Calculated properties

PBEsol gives the band of the O-H stretch of weakly hydrogen-bonded OH bonded to Si (one mode per cell) at the reacting site after the step O-H* + Ru(EtCp)(dmpd) → O-Ru(dmpd)* + EtCpH (dmpd = 2,4-dimethylpentadienyl) on α-cristobalite SiO<sub>2</sub>(101) surface with 4.9 single silanol groups per nm² (cell area 1.6 nm²) (remark: not checked against measurements; the product may have lower forms; rough, from few k-points) an integrated IR absorption intensity per cell, summed over both in-plane polarisations of 1400 km/mol.

r²SCAN+rVV10 gives the band of the antisymmetric Si-N stretch of NH bonded to two Si (2 modes per cell) at the reacting site before the step N-H* + MoCl5 → N-MoCl4* + HCl on (0001)-oriented β-Si<sub>3</sub>N<sub>4</sub> with 6.0 NH<sub>2</sub> and 6.0 NH surface species per nm² (cell area 1.5 nm²) (remark: not checked against measurements; less sure, as it couples to atoms that were held) an IR intensity per cell with the field normal to the surface of 6.7 km/mol.

rev-vdW-DF2 gives the band of the bend of SiH bonded to three Si (4 modes per cell) beside the reacting site before the step AsH3(g) → AsH2* + H* (at two bonded surface atoms (bare Ge and bare Ge)) on otherwise H-passivated (110) surface of Si (cell area 1.3 nm²) (remark: not checked against measurements) an IR intensity per cell with the field normal to the surface of 1.6 km/mol.